DFT results

PBEsol predicts that KGeAs [P3m1] (remark: without LO-TO splitting) has a highest phonon wavenumber at q = 0 (without LO–TO splitting) of 257 cm⁻¹.

HSE06 predicts that ZnBeGe2As4 [I-4] (+0.5% uniaxial strain along [110]) has a calculated direct gap E_g,dir of 1.552 eV, a ΔE vs. the undeformed cell of 0.209 meV/atom and a uniaxial stress (tension positive) of 0.631 GPa.